PbBaS2 [No. 14] by DFT (r2SCAN) (remark: doubtful) → directional harmonic mean hole mass ⟨1/mh*⟩⁻¹ 0.434 m_0